[r2SCAN+rVV10] MgInAlO₄ (R3m), +2% uniaxial strain along [0001]: computed band-gap energy = 3.18 eV